{"formula": "lithium bismuth telluride LiBiTe₂", "sg": "Fd3̄m", "case": "carriers: electrons, per-atom: 0.1", "xc": "r²SCAN", "remark": "the doped crystal may be unstable", "superconducting temperature with 0.1 electrons per atom in r2SCAN [K]": 9.2, "superconducting temperature by anisotropic theory with 0.1 electrons per atom in r2SCAN [K]": 9.6, "electron-phonon coupling λ with 0.1 electrons per atom in r2SCAN": 1.71, "logarithmic mean energy of the phonons that couple with 0.1 electrons per atom in r2SCAN [meV]": 5.5}
{"formula": "samarium indium sulfide SmInS₃", "sg": "Pnma", "case": "carriers: electrons, per-atom: 0.1", "xc": "r²SCAN", "superconducting temperature with 0.1 electrons per atom in r2SCAN [K]": 4.6, "superconducting temperature by anisotropic theory with 0.1 electrons per atom in r2SCAN [K]": 4.8, "electron-phonon coupling λ with 0.1 electrons per atom in r2SCAN": 0.62, "logarithmic mean energy of the phonons that couple with 0.1 electrons per atom in r2SCAN [meV]": 17.5}
{"formula": "rubidium sodium aluminum telluride RbNaAl₂Te₄", "sg": "P4/mcc", "case": "carriers: electrons, per-atom: 0.1", "xc": "r²SCAN", "superconducting temperature with 0.1 electrons per atom in r2SCAN [K]": 13.9, "superconducting temperature by anisotropic theory with 0.1 electrons per atom in r2SCAN [K]": 14.2, "electron-phonon coupling λ with 0.1 electrons per atom in r2SCAN": 1.88, "logarithmic mean energy of the phonons that couple with 0.1 electrons per atom in r2SCAN [meV]": 7.6}
{"formula": "GeSi₇C₈", "sg": "P3m1", "case": "carriers: electrons, per-atom: 0.1", "xc": "r²SCAN", "superconducting temperature with 0.1 electrons per atom in r2SCAN [K]": 6.1, "superconducting temperature by anisotropic theory with 0.1 electrons per atom in r2SCAN [K]": 6.1, "electron-phonon coupling λ with 0.1 electrons per atom in r2SCAN": 0.52, "logarithmic mean energy of the phonons that couple with 0.1 electrons per atom in r2SCAN [meV]": 41.4}